DFT results

- one adsorbed Ir atom on the bare (110) surface of RuAl: rev-vdW-DF2 (remark: the same calculation in r2SCAN+rVV10 missed its lab check on barriers) hopping diffusion barrier E$_{hop}$ along the lowest-barrier direction 0.671 eV
- the reaction Al(Me-amd)(CH3)* → Al(CH3)* + Me-amd* on Cu(111), Me-amd: N,N'-dimethylacetamidinate: harmonic transition-state theory on r2SCAN+rVV10//rev-vdW-DF2 (remark: the same calculation in rev-vdW-DF2 missed its lab check on barriers) lg(k$_{fwd}$/s⁻¹) at 200 °C 1.6, lg(k$_{fwd}$/s⁻¹) at 300 °C 3.3, lg(k$_{fwd}$/s⁻¹) at 400 °C 4.5, lg(k$_{rev}$/s⁻¹) at 300 °C, site-normalised, unit coverages 10.5